DFT results

| formula | case | theory | remark | shortest bond from adsorbate Sn to surface O [Å] | shortest bond from adsorbate N to surface Hf [Å] | largest Sn-N bond length change upon adsorption [Å] | largest C-N bond length change upon adsorption [Å] | largest C-H bond length change upon adsorption [Å] |
|---|---|---|---|---|---|---|---|---|
| Sn(NMe2)4 adsorbed on bare monoclinic HfO2(001) | intact molecule, surface coverage 0.95 nm^-2 | r²SCAN+rVV10 | the clean slab may have lower forms | 2.14 | 2.19 | 0.303 | 0.040 | -0.011 |